DFT (r2SCAN) gives a (10-11) slab of HfNbInC (P-3m1, No. 164) a surface energy σ of 2.0 J/m^2.